DFT-LDA gives NiAs-type NiTe (space group #194) a density of states within about 0.2 eV of the Fermi energy of 0.566 states/eV per atom and a mean carrier speed at the Fermi energy of 5.134 10⁵ m/s.
PW91 gives MnPtNi2 (space group #25) a density of states within about 0.2 eV of the Fermi energy of 0.989 states/eV per atom, a spin polarization near EF of 4.93 % and a maximum local spin moment of 3.379 μ_B.
r2SCAN meta-GGA predicts that Si5C3 (space group Cm) has a density of states within about 0.2 eV of the Fermi energy of 0.100 states/eV per atom.
DFT (PBE) predicts that Ba2BiSbS6 (space group C2/m) (+4.5% uniaxial strain along [100]) (remark: doubtful) has a density of states within about 0.2 eV of the Fermi energy of 0.177 states/eV per atom.